First-principles data

HSE06+D3(BJ) run on In₃NP₂(11-20) surface [P3m1], 7.9 Å film finished: calculated bandgap = 1.46 eV
AM05 run on TlVO₃(010) surface [Pbcm], 5.5 Å film (remark: doubtful: it includes the strain energy of another functional's geometry) finished: γ_surf = 0.17 J m-2
PET-OMat-S+D3(BJ) (machine-learned potential) run on Mg₃Zn₃TeSe₅ [P31m] finished: volume = 25.2 Å^3/atom
PBEsol run on Au₂In₂SnSb [Pmm2], Pb at the In position (site 1 of 4), 1 in 8 finished: lattice parameter along the a axis = 4.676 Å, b-axis lattice constant = 4.712 Å, lattice parameter c = 13.41 Å, average bond length at the dopant site (10 nearest neighbors) = 3.198 Å, relative variation of the volume per atom = 1.124 %
PBE run on Nb₃MoN₄ [Pmm2] finished: mean density of states in a window of roughly ±0.4 eV centred on E_F = 0.254 states/eV per atom
PBE run on body-centered cubic Nb(111) surface, 8.6 Å film finished: γ_surf = 2.39 J m-2 [observed: Nb (Im-3m): mean surface energy = 2.1 J/m² (high temperature, printed temperature unit doubtful)]
HSE06 run on SnAsSe₃, In at the Sn position in a sheet, 1 in 6 finished: net μ_spin per cell = 1 μ_B, maximum atom-resolved spin moment = 0.194 μ_B
PBEsol+D3 run on MgCdZnTe₃(11-20) surface [P3m1], 6.8 Å film (remark: doubtful: it includes the strain energy of another functional's geometry) finished: γ_surf = 0.50 J m-2
PET-OMat-S (machine-learned potential) run on ordered In₀.₅Ga₀.₅P₀.₅Sb₀.₅ [R3m], Zn at the In position, 1 in 7 finished: substitution energy = -0.33 eV
PBEsol run on ScVSi₂S₂ [P4mm] finished: mean density of states in a window of roughly ±0.4 eV centred on E_F = 0.450 states/eV per atom
r2SCAN+D3(BJ) run on Mg2Cd2STe3 [Pmm2], Ga substituting for Cd (next to 4 Te), 1 in 8 (remark: doubtful) finished: net μ_spin per cell = 0.500 μ_B, maximum atom-resolved spin moment = 0.132 μ_B
SCC-DFTB (tight binding) run on fcc Ag(110) surface, 4.2 Å film finished: calculated bandgap = 0.00 eV [observed: bulk Ag (Fm-3m): band gap = 0 eV (a metal, no gap)]